GaAl3Sb4 [P-4m2] by PBEsol → m_h* (harmonic average over directions) 0.136 m_0, G_H 29.42 GPa, E_Hill 74.58 GPa, single-crystal elastic constant C11 98.27 GPa, single-crystal elastic constant C12 22.52 GPa
InPOS3 [P1] by HSE06 (remark: doubtful) → m_h* (harmonic average over directions) 1.490 m_0
Al2As4In3P [R3m] by LDA → m_h* (harmonic average over directions) 0.103 m_0
Cd2HgS2Se [Imm2] by PBEsol (remark: doubtful: the gap is so narrow that the bands may be inverted) → m_h* (harmonic average over directions) 0.085 m_0
Au2CdSe3SiTe [Cm] by r2SCAN → m_h* (harmonic average over directions) 0.413 m_0, maximum phonon frequency at Γ (simulation cell) 411.7 1/cm
CaHf2MgO6 [Imm2] by r2SCAN → m_h* (harmonic average over directions) 1.068 m_0
Sc2MgO4 [R3m] by LDA → m_h* (harmonic average over directions) 1.017 m_0
Al3As2Sb [P3m1] by r2SCAN → m_h* (harmonic average over directions) 0.257 m_0
P2SrZn2 [P-3m1] by GLLB-SC → m_h* (harmonic average over directions) 0.250 m_0
Zn5S2Te3 [R3m] by PBEsol → m_h* (harmonic average over directions) 0.198 m_0
Ca2Al2O5 [Fmmm] by r2SCAN (remark: doubtful) → m_h* (harmonic average over directions) 1.283 m_0
Cs3Cu2P2Rb [Pm] by vdW-DF2 → m_h* (harmonic average over directions) 0.965 m_0
Br2I4InRb2Sc [P-1] by r2SCAN (remark: doubtful) → m_h* (harmonic average over directions) 0.816 m_0
O6PbSc2Sn [R3] by r2SCAN → m_h* (harmonic average over directions) 2.674 m_0, G_H 62.71 GPa, E_Hill 165.2 GPa, single-crystal elastic constant C11 266.2 GPa, single-crystal elastic constant C12 131.1 GPa
In4LaS12Y3 [Pm] by PBEsol → m_h* (harmonic average over directions) 0.550 m_0, maximum phonon frequency at Γ (simulation cell) 320.8 1/cm
Ag2Cl6Ti [R-3] by r2SCAN → m_h* (harmonic average over directions) 2.043 m_0
Pb2Rb2Se4Sr [C2/m] by PBEsol → m_h* (harmonic average over directions) 0.944 m_0, G_H 9.22 GPa, E_Hill 23.87 GPa, ν_VRH 0.295, longitudinal sound speed in the polycrystalline material 2.414 km s⁻¹
Cl4La4S3Se [Pm] by HSE06 → m_h* (harmonic average over directions) 0.754 m_0, G_H 29.16 GPa, E_Hill 75.54 GPa, maximum phonon frequency at Γ (simulation cell) 263.3 1/cm, energy of mixing ΔE_mix (reference states: LaSeCl and LaSCl, both in space group Pnma) 3.652 meV atom⁻¹, ν_VRH 0.295
Hf2OS5Zn2 [P1] by r2SCAN → m_h* (harmonic average over directions) 0.762 m_0, maximum phonon frequency at Γ (simulation cell) 676.6 1/cm, energy of mixing ΔE_mix (reference states: ZnHfO3 and ZnHfS3, both in space group R3c) 5.769 meV atom⁻¹
Li6S2Se [I4/mmm] by mBJ (remark: doubtful) → m_h* (harmonic average over directions) 0.909 m_0
Cs2MgTe4Ti [I-42m] by rMS-RPBEl → m_h* (harmonic average over directions) 1.290 m_0
Na2LaBiTe4 [P2/m] by OFR2 → m_h* (harmonic average over directions) 0.405 m_0
Au2O2Sr [I4_1/amd] by r2SCAN → m_h* (harmonic average over directions) 0.360 m_0, maximum phonon frequency at Γ (simulation cell) 550.9 1/cm
LaY2Tl3S3TeSe2 [Cm] by PBEsol → m_h* (harmonic average over directions) 0.351 m_0, G_H 21.15 GPa, E_Hill 54.18 GPa, maximum phonon frequency at Γ (simulation cell) 232.1 1/cm, energy of mixing ΔE_mix (reference states: La3Tl3S3TeSe2 and Y3Tl3S3TeSe2, both in space group Cm) 5.544 meV atom⁻¹, ν_VRH 0.281
F6LaSc [Fm-3m] by r2SCAN (remark: doubtful) → m_h* (harmonic average over directions) 6.351 m_0
Cl6LiSrTl [P312] by LDA → m_h* (harmonic average over directions) 1.348 m_0
H2As2ZrO6 [P-3m1] by rVV10 → m_h* (harmonic average over directions) 1.997 m_0
GeS4Sn [P2_1] by r2SCAN+SOC → m_h* (harmonic average over directions) 1.641 m_0, energy of mixing ΔE_mix (reference states: SnS2 and GeS2, both in space group P21) -16.32 meV atom⁻¹
Ba3Ca3SeS5 [Cm] by PBEsol → m_h* (harmonic average over directions) 0.520 m_0, G_H 29.98 GPa, E_Hill 75.22 GPa, maximum phonon frequency at Γ (simulation cell) 237.0 1/cm, energy of mixing ΔE_mix (reference states: BaCaS2 and BaCaSe2, both in space group R-3m) 3.833 meV atom⁻¹, ν_VRH 0.254
Ga2LiNaSe4 [I-4] by PBEsol → m_h* (harmonic average over directions) 0.496 m_0, G_H 11.47 GPa, E_Hill 30.93 GPa, single-crystal elastic constant C11 57.46 GPa, single-crystal elastic constant C12 24.99 GPa
GePd2SiTi2 [R3m] by TM → m_h* (harmonic average over directions) 0.900 m_0
Cd4S2SeTe [I-4] by rSCAN → m_h* (harmonic average over directions) 0.291 m_0